Calculated properties

[r2SCAN+rVV10 on rescaled r2SCAN geometries] Al₃Ru₂ [I4/mmm, No. 139], one P atom captured by the Ru monovacancy, P coordination: 4 Ru + 5 Al, one Al atom shifted from Al site to Ru site (remark: not checked against measurements): binding energy of interstitial phosphorus to the vacancy excluding ZPE (positive for attraction) = 4.55 eV, zero-point-corrected vacancy binding energy E_bind of interstitial P (ZPE from r2SCAN, positive when binding is favorable) = 4.57 eV
[r2SCAN meta-GGA] HfN [Fm-3m], P trapped at a vacancy of N, P next to 6 Hf (remark: not checked against measurements; the small cell strains the interstitial, raising its energy): binding energy of interstitial phosphorus to the vacancy excluding ZPE (positive for attraction) = 5.82 eV, binding energy Eb between the vacancy and the P interstitial (zero-point vibrations included, positive if binding is favourable) = 5.82 eV
[PBEsol on rescaled r2SCAN geometries] Al₃Ti [I4/mmm, No. 139], one P atom captured by the Al monovacancy, lowest-energy Al site, P coordinated by 4 Ti and 8 Al (remark: not checked against measurements): binding energy of interstitial phosphorus to the vacancy excluding ZPE (positive for attraction) = 4.62 eV, zero-point-corrected vacancy binding energy E_bind of interstitial P (ZPE from r2SCAN, positive when binding is favorable) = 4.64 eV
[RPBE on rescaled r2SCAN geometries] Ta [Im3̄m, No. 229], P at a vacancy trap site, phosphorus with 14 Ta in its first coordination shell (remark: not checked against measurements): binding energy of interstitial phosphorus to the vacancy excluding ZPE (positive for attraction) = 3.53 eV, zero-point-corrected vacancy binding energy E_bind of interstitial P (ZPE from r2SCAN, positive when binding is favorable) = 3.59 eV